{"compound": "cotunnite-type zirconium(IV) oxide", "space_group": "Pnma", "method": "r²SCAN", "heat of formation [eV per atom]": -3.7, "measured": "ZrO2 (monoclinic, P21/c): formation enthalpy -258.1 kcal/mol"}
{"compound": "SnSb₃Te₆", "space_group": "Cm", "system": "2D sheet, N = 2 layers", "method": "HSE06+D3(BJ)", "near-Fermi-level density of states (DOS, window half-width ≈ 0.2 eV) [states/eV per atom]": 0.284}
{"compound": "Cd₃ZnSTeSe₂", "space_group": "Amm2", "method": "HSE", "heat of formation [eV per atom]": -0.7}
{"compound": "WAgCu", "space_group": "I4mm", "system": "(110)-oriented surface, 13.5-Å-thick slab", "method": "HSE", "near-Fermi-level density of states (DOS, window half-width ≈ 0.2 eV) [states/eV per atom]": 0.483}
{"compound": "Ga₂GeS", "space_group": "I-42d", "method": "GGA-PBEsol", "elastic stiffness c33 [GPa]": 97.06, "elastic stiffness c44 [GPa]": 43.37, "ν_H": 0.277, "speed of sound (longitudinal, polycrystalline) [km s⁻¹]": 4.890, "aggregate shear-wave velocity V_S [km s⁻¹]": 2.716, "Debye characteristic temperature from elastic data [K]": 320.4}
{"compound": "InAlPAs", "space_group": "R3m", "system": "neutral Al-on-P antisite (next to 1 Al and 3 In), 32-atom cell", "method": "LDA", "remark": "doubtful", "total magnetic moment per cell [Bohr magnetons]": 0.213, "largest atomic spin magnetic moment [Bohr magnetons]": 0.058}
{"compound": "Sc₂S", "space_group": "P6₃/mmc", "method": "GGA-PBEsol", "heat of formation [eV per atom]": -1.2}
{"compound": "ScCu5", "space_group": "F-43m", "method": "vdW-DF3-opt1", "near-Fermi-level density of states (DOS, window half-width ≈ 0.4 eV) [states/eV per atom]": 0.534}
{"compound": "Ti2NSb", "space_group": "P63/mmc", "system": "(11-20) surface, 8.0 Å film", "method": "BEEF-vdW", "near-Fermi-level density of states (DOS, window half-width ≈ 0.2 eV) [states/eV per atom]": 0.699}
{"compound": "La₄Te₃S", "space_group": "R-3m", "system": "V_{S}⁰, 32-atom simulation cell, with respect to the elemental phases", "method": "PET-MAD-S 1.6 (machine-learned potential)", "formation energy [eV]": 5.2}
{"compound": "Hf₃MnN", "space_group": "Cmcm", "system": "V_{N}⁰, supercell of 30 atoms", "method": "HSE", "near-Fermi-level density of states (DOS, window half-width ≈ 0.4 eV) [states/eV per atom]": 0.513}
{"compound": "Pb₂SnS₃", "space_group": "Pmmn", "system": "(010)-oriented surface, 12.4-Å-thick slab", "method": "HSE", "VBM depth below vacuum [eV]": 4.6}
{"compound": "Li3PS4", "space_group": "Pmn21", "system": "I substituting for S (site 2 of 3), 1 in 16", "method": "GW (G0W0 from r²SCAN)", "remark": "doubtful", "calculated widest band gap in the vicinity of the Fermi level [eV]": 2.100}
{"compound": "MgAg2TiS4", "space_group": "I-4", "system": "As substituting for S, 1 in 16", "method": "GGA-PBEsol", "total magnetic moment per cell [Bohr magnetons]": 0.997, "largest atomic spin magnetic moment [Bohr magnetons]": 0.226}
{"compound": "WAlO₄", "space_group": "Cmmm", "system": "Sc_{W}, 1-in-4 replacement", "method": "vdW-DF-cx", "remark": "doubtful: the average over energy may be far from the value at the Fermi level itself, and can even change the other way", "near-Fermi-level density of states (DOS, window half-width ≈ 0.4 eV) [states/eV per atom]": 0.126}
{"compound": "chalcopyrite CuGaSe2", "space_group": "I-42d", "system": "Hf substituting for Cu, 1 in 8", "method": "r²SCAN", "remark": "doubtful: the moment doesn't fit the electron count, so bands are partly filled on this k-mesh", "total magnetic moment per cell [Bohr magnetons]": 1.645, "largest atomic spin magnetic moment [Bohr magnetons]": 0.522}
{"compound": "NbSn₃S₈", "system": "V_{Sn}⁰ (site 2 of 2) in a sheet, supercell of 36 atoms", "method": "SOGGA", "near-Fermi-level density of states (DOS, window half-width ≈ 0.4 eV) [states/eV per atom]": 0.307}
{"compound": "Nb16ZrV", "space_group": "C2/m", "method": "SevenNet-l3i5 (machine-learned potential)", "heat of formation [eV per atom]": 0.0}
{"compound": "InAl5As6", "space_group": "C2", "system": "neutral As-on-In antisite, 48-atom cell", "method": "M06-SX", "calculated widest band gap in the vicinity of the Fermi level [eV]": 1.084, "calculated HOMO-LUMO energy gap ΔE_HL [eV]": 1.084}
{"compound": "La₃Au₈Al₃", "space_group": "P-1", "system": "V_{La}⁰ (8-fold site), supercell of 28 atoms", "method": "r²SCAN+rVV10+SOC", "near-Fermi-level density of states (DOS, window half-width ≈ 0.4 eV) [states/eV per atom]": 0.464}
{"compound": "LaIrAl₆", "space_group": "P4/mmm", "system": "Ir_{La}⁰, 32-atom simulation cell, with respect to the elemental phases", "method": "GGA-PBEsol", "formation energy [eV]": 4.3}
{"compound": "InAl₂Sb₃", "space_group": "Cc", "system": "(010)-oriented surface, 6.7-Å-thick slab", "method": "r²SCAN+D3(BJ)", "surface energy σ [J m⁻²]": 0.7}
{"compound": "Ni3Si4", "space_group": "R-3m", "system": "Ge substituting for Si (6-fold site), 1 in 16", "method": "r²SCAN+rVV10", "energy of substitution [eV]": 0.2}
{"compound": "CeAgSi₂", "space_group": "Cmcm", "system": "(001)-oriented surface, 6.2-Å-thick slab", "method": "GGA-PBEsol", "surface energy σ [J m⁻²]": 1.4}